Simulation summary

Formula, Symmetry, System, Functional, Remark, Result
triclinic In3GaSe4, P1, "In_Ga^{0} defect (site 1 of 2), pure-element reservoirs, 32-atom supercell", HSE06+D3(BJ), doubtful: it includes the strain energy of another functional's geometry, defect formation energy -0.02 eV
MgCd2Hg2S5, Imm2, "neutral Hg vacancy (site 2 of 2), 30-atom cell", r2SCAN, -, mean outward shift of the defect site's first shell of neighbours -0.119 Å; largest shift of a host atom 0.156 Å
tetragonal Sc2HfGe2, P4/mbm, -, PET-OMAD-S (machine-learned potential), without LO-TO splitting, top optical phonon 263 cm-1
orthorhombic WVO4 (010) surface, Pmn2_1, 9.4 Å slab, rev-vdW-DF2+U, -, net moment 0.28 μB/atom
tetragonal Pd4AuCu, P4/mmm, -, PBEsol, -, lowest optical phonon at the zone centre (negative if imaginary) 67.41 cm⁻¹
HfFeB4, Cmmm, "neutral Fe-on-B antisite (site 1 of 3), 24-atom cell", PBEsol, -, density of states within about 0.4 eV of the Fermi level 0.439 states/eV per atom
rhombohedral CoCu6, R-3, -, r2SCAN, -, density of states within about 0.4 eV of the Fermi level 0.382 states/eV per atom; spin polarisation near the Fermi level -24.12 %; largest spin moment on one atom 1.892 μB
orthorhombic GeSi3, Pmm2, "Sb_Ge defect, on 1 of 8 sublattice sites", AM05, -, theoretical gap between filled and empty levels 0.000 eV
tetragonal Sr2PtNi3Ge4, P-4m2, "V_Ge^{0} defect (site 2 of 3), supercell of 30 atoms", HSE12, -, density of states within about 0.4 eV of the Fermi level 0.414 states/eV per atom
tetragonal MnIrPt2, P4/mmm, -, HSE06, -, density of states within about 0.4 eV of the Fermi level 0.555 states/eV per atom; largest spin moment on one atom 4.297 μB
Mg4Rh5Zn, P4/mmm, "(110) surface, 4.3 Å film", r2SCAN, -, work function 4.01 eV
triclinic In2Ga2P3Sb, P1, "V_P^{0} defect (next to 3 Ga and 1 In), pure-element reservoirs, 32-atom supercell", PBEsol, doubtful: it includes the strain energy of another functional's geometry, defect formation energy 2.64 eV
Cr2MoVN4, P-6m2, -, PBEsol, -, density of states within about 0.2 eV of the Fermi level 0.477 states/eV per atom; shear modulus (Hill average) 259.4 GPa; Young's modulus (Hill average) 631.0 GPa; elastic constant C11 657.5 GPa; elastic constant C12 178.9 GPa; elastic constant C13 210.6 GPa
Ni6Ge2Si, P-62m, "(10-10) surface, 11.1 Å film", r2SCAN, doubtful: it includes the strain energy of another functional's geometry, surface energy 1.88 J/m2
monoclinic arsenic triselenide, C2/m, "Co_As defect (3-fold site), on 1 of 12 sublattice sites", HSE06, doubtful: it includes the strain energy of another functional's geometry, substitution energy 0.20 eV
tetragonal RuCuAl3 (110) surface, I4mm, 6.6 Å slab, MVS, -, density of states within about 0.2 eV of the Fermi level 0.349 states/eV per atom
tetragonal CeRu4Sn6, I-42m, -, PBEsol, -, theoretical band gap 0.00 eV
monoclinic NbPd (100) surface, C2/m, 4.5 Å slab, HSE06, -, theoretical band gap 0.00 eV
monoclinic Ge5Si (010) surface, P2_1/m, "hydrogen-terminated film, 8.0 Å thick", HISS, -, electron affinity 2.96 eV
tetragonal CrPdAg2, P4/mmm, -, PBEsol, -, theoretical band gap 0.00 eV
MgCd4Se2Te3, R3m, "(11-20) surface, 8.9 Å film", BEEF-vdW, doubtful: it includes the strain energy of another functional's geometry, surface energy 0.27 J/m2
monoclinic Y3Ag2Al7, C2/m, "Zn_Al defect (6-fold site), on 1 of 21 sublattice sites", HSE06, -, density of states within about 0.4 eV of the Fermi level 0.315 states/eV per atom
trigonal CsKNa2Te2 (11-20) surface, P-3m1, 10.7 Å slab, r2SCAN, -, theoretical smallest direct gap 2.279 eV
LaPdAuGe2, P4/nmm, "(100) surface, 6.6 Å film", vdW-DF-cx, -, work function 3.96 eV